Simulation summary

HSE06 run on CaMg3O8 [R-3] finished: mixing energy relative to MgO2 and CaO2 in the Pa-3 structure = 16.45 meV atom⁻¹